{"formula": "Ru(0001) slab with H adatoms in threefold fcc sites at full monolayer coverage", "case": "surface Ru atom (bonded to 2 H and 9 Ru, and to O of the adsorbate; level with the adsorbate-free surface's top heavy atom; one of 2 alike) beside intact adsorbed O3, coverage 0.99 per nm²", "xc": "r2SCAN+rVV10", "remark": "at best metastable, as a reacted form is lower; a bond of the surface opens", "Ru-H bond distance [Å]": 1.89, "lower end of the Ru–Ru bond-length range [Å]": 2.60, "longest Ru-Ru bond distance [Å]": 2.76, "r(Ru_surf–O_ads) [Å]": 2.33}